DFT results

Within r2SCAN+rVV10, initially bare HfO2(-111) (monoclinic phase) + 10.7 HBr/nm² adsorbed (A = 1.31 nm² per surface cell) (remark: a rebuilt layer, which a real surface needn't reach; from a provisional projection) is found to have a mean Br-H ICOHP (added Br bonded to 1 H) of -6.67 eV and a mean Br-H bond order ICOBI (added Br bonded to 1 H) of 0.88.